First-principles data

Formula  Symmetry  Case  Functional  Remark  Result  expt.
InP  -  Ni substitutional on In, 1 of 16 replaced  HSE  doubtful  calculated widest gap near the Fermi level 0.482 eV  undoped InP (zincblende, F-43m): band gap = 1.42 eV (0 K)
HfTi7N4  Imm2  -  GGA-PBEsol  -  elastic Debye temperature 622.9 K  -
Mo2RhPt  Pmm2  neutral Mo vacancy (site 2 of 2), 32-atom cell, chemical potentials of the pure elements  r²SCAN  -  formation energy 2.68 eV  -
BaSrBi2O5  Pnma  -  HSE  doubtful: it includes the strain energy of another functional's geometry  energy of mixing from Sr2Bi2O5 and Ba2Bi2O5 in the Pnma structure 0.416 meV/atom  -
Ni5Co2Cu4  Cm  -  HSE  doubtful: it includes the strain energy of another functional's geometry  formation energy 0.04 eV/atom  -
Hf2O  Pnnm  -  GGA-PBEsol  -  volume 14.9 Å³/atom  -
MoReS4  Pmmn  sheet, 2 layers  r2SCAN+D3(BJ)  -  density of states within about 0.2 eV of the Fermi level 0.479 states/eV per atom  -
NbCoAl  I4mm  W substitutional on Nb, 1 of 9 replaced  r²SCAN  -  density of states within about 0.4 eV of the Fermi level 0.623 states/eV per atom; spin polarisation near the Fermi level -19.57 %; net spin moment of the cell 11.24 μB; largest spin moment on one atom 1.278 μB  -